PmPt2B2C (I4/mmm)
functional: linear response in r2SCAN
electron-phonon coupling λ: 1.03

Zr3O2 (R-3c)
functional: linear response in r2SCAN
electron-phonon coupling λ: 0.18

V3B8 (Fmmm), spin-orbit: if heavy
functional: linear response in r2SCAN
electron-phonon coupling λ: 0.35

DyPd2Sn (Fm-3m)
functional: linear response in r2SCAN
electron-phonon coupling λ: 1.54

Zr8N5 (P-4m2)
functional: linear response in r2SCAN
electron-phonon coupling λ: 0.40

Sc8CO7 (Fm-3m), spin-orbit: if heavy
functional: linear response in r2SCAN
electron-phonon coupling λ: 0.60

ordered Ba0.5Ca0.5Si2 (I-4m2), spin-orbit: if heavy
functional: linear response in r2SCAN
electron-phonon coupling λ: 0.44

Tm5Pb2Ge2 (Cmce)
functional: linear response in r2SCAN
electron-phonon coupling λ: 0.33

Ti3VSi4 (Pm)
functional: linear response in r2SCAN
electron-phonon coupling λ: 0.33

Ti4N3 (R-3m)
functional: linear response in r2SCAN
electron-phonon coupling λ: 0.50

YZr3MoTc7 (P3m1), spin-orbit: if heavy
functional: linear response in r2SCAN
electron-phonon coupling λ: 1.53

YRuSi3 (I4mm)
functional: linear response in PBEsol
electron-phonon coupling λ: 0.53

Y3InCN (P63mc), spin-orbit: if heavy
functional: linear response in r2SCAN
electron-phonon coupling λ: 0.41

B20 NiSi
functional: linear response in r2SCAN
electron-phonon coupling λ: 0.24

Y3AlO (Pm-3m), spin-orbit: if heavy
functional: linear response in r2SCAN
electron-phonon coupling λ: 0.44

Pd4Si (Cmmm)
functional: linear response in r2SCAN
electron-phonon coupling λ: 0.18